First-principles data

With DFT (r2SCAN), we obtain for a substitutional chromium impurity at the molybdenum site (Cr$_\text{Mo}$) in Cr3Si-type Mo$_{3}$Sn (1 in 24) an energy of substitution of 0.76 eV.
With r2SCAN+rVV10, we obtain for a substitutional chromium impurity at the palladium site (Cr$_\text{Pd}$) in L12 PdCu$_{3}$ (Pm$\bar{3}$m) (1 in 8) an energy of substitution of 1.08 eV.
With GAM, we obtain for a substitutional aluminum impurity at the gallium site (Al$_\text{Ga}$) in SrZn$_{3}$Ga (I4mm) (1 in 5) an energy of substitution of 0.92 eV.
Calculations on a substitutional nickel impurity at the rhodium site (Ni$_\text{Rh}$) (14-fold site) in Y$_{2}$Rh$_{5}$As$_{2}$ (P4/mmm) (1 in 20) with vdW-DF-C09 (remark: doubtful: it includes the strain energy of another functional's geometry) yield an energy of substitution of 0.43 eV.
Calculations on a substitutional phosphorus impurity at the oxygen site (P$_\text{O}$) (site 5 of 5) in orthorhombic perovskite PbZrO$_{3}$ (Pbam) (1 in 24) with DFT (PBEsol) yield an energy of substitution of 5.78 eV.
With WC, we obtain for Sb substituting for Ge (next to 4 Ge) in GeSi2 (P-3m1) (1 in 16) (remark: doubtful: it includes the strain energy of another functional's geometry) an energy of substitution of 0.82 eV.
Calculations on a substitutional titanium impurity at the antimony site (Ti$_\text{Sb}$) in a sheet of SbBO$_{3}$ (1 in 6) with r2SCAN+D3(BJ) yield an energy of substitution of -3.06 eV.
With hybrid DFT (HSE06), we obtain for V substituting for Nb in NbNi5 (F-43m) (1 in 4) an energy of substitution of 1.43 eV.
With hybrid DFT (HSE06), we obtain for a substitutional bismuth impurity at the germanium site (Bi$_\text{Ge}$) (next to 2 Ge, 3 Si and 5 W) in W$_{4}$MoGe$_{5}$Si$_{5}$ (P1) (1 in 10) (remark: doubtful: it includes the strain energy of another functional's geometry) an energy of substitution of 3.30 eV.
With DFT (PBEsol), we obtain for a substitutional aluminum impurity at the gallium site (Al$_\text{Ga}$) in Mg$_{2}$AgGaTe$_{4}$ (I$\bar{4}$2m) (1 in 4) an energy of substitution of -0.35 eV.
With BEEF-vdW, we obtain for a substitutional copper impurity at the zinc site (Cu$_\text{Zn}$) in anti-bixbyite Zn$_{3}$N$_{2}$ (1 in 24) (remark: doubtful: it includes the strain energy of another functional's geometry) an energy of substitution of 1.46 eV.
With hybrid DFT (HSE06), we obtain for a substitutional copper impurity at the magnesium site (Cu$_\text{Mg}$) in chalcopyrite MgGeP$_{2}$ (1 in 10) (remark: doubtful: it includes the strain energy of another functional's geometry) an energy of substitution of 2.03 eV.
Calculations on Gd substituting for Y (14-fold site) in Y6RuIn2 (P31m) (1 in 18) with DFT (PBEsol) yield an energy of substitution of 0.00 eV.
With PET-OMat-S (machine-learned potential), we obtain for a substitutional bromine impurity at the selenium site (Br$_\text{Se}$) in ScSe (P$\bar{6}$m2) (1 in 18) an energy of substitution of 0.88 eV.
With hybrid DFT (HSE06), we obtain for a substitutional palladium impurity at the iridium site (Pd$_\text{Ir}$) in rutile-type IrO$_{2}$ (1 in 8) an energy of substitution of 1.70 eV.
Calculations on a substitutional tin impurity at the arsenic site (Sn$_\text{As}$) (site 1 of 3) in Al$_{6}$PAs$_{5}$ (C222) (1 in 10) with PET-OMat-S (machine-learned potential) yield an energy of substitution of 2.34 eV.
With r2SCAN+SOC, we obtain for a substitutional tantalum impurity at the calcium site (Ta$_\text{Ca}$) (site 2 of 3) in Ca$_{2}$MgAg$_{3}$ (P$\bar{3}$m1) (1 in 12) (remark: doubtful: it includes the strain energy of another functional's geometry) an energy of substitution of 2.31 eV.
With r2SCAN+D3(BJ), we obtain for a substitutional germanium impurity at the selenium site (Ge$_\text{Se}$) in rock-salt MgSe (Fm$\bar{3}$m) (1 in 27) (remark: doubtful) an energy of substitution of 4.88 eV.
With r2SCAN+rVV10, we obtain for a substitutional silicon impurity at the arsenic site (Si$_\text{As}$) in TaAs (I4$_{1}$md) (1 in 18) (remark: doubtful) an energy of substitution of 0.77 eV.
Calculations on a substitutional cadmium impurity at the gallium site (Cd$_\text{Ga}$) (next to 1 Ga, 5 Hf and 3 Zn) in Hf$_{3}$ZnGa$_{3}$ (C2/m) (1 in 18) with DFT-LDA (remark: doubtful: it includes the strain energy of another functional's geometry) yield an energy of substitution of 1.26 eV.
With DFT (PBEsol), we obtain for a substitutional nickel impurity at the palladium site (Ni$_\text{Pd}$) (site 3 of 3) in HfPd$_{3}$Te$_{7}$Se (P3m1) (1 in 9) (remark: doubtful: it includes the strain energy of another functional's geometry) an energy of substitution of 0.29 eV.
Calculations on a substitutional nickel impurity at the titanium site (Ni$_\text{Ti}$) in 1T-TiS$_{2}$ (P$\bar{3}$m1) (1 in 9) with DFT-LDA (remark: doubtful: it includes the strain energy of another functional's geometry) yield an energy of substitution of 3.97 eV.
Calculations on a substitutional zinc impurity at the indium site (Zn$_\text{In}$) in AuInSn (F$\bar{4}$3m) (1 in 8) with hybrid DFT (HSE06) yield an energy of substitution of 0.00 eV.
Calculations on Sc substituting for Hf in HfTiGa2 (P4/mmm) (1 in 8) with PET-OMAD-S (machine-learned potential) yield an energy of substitution of -0.18 eV.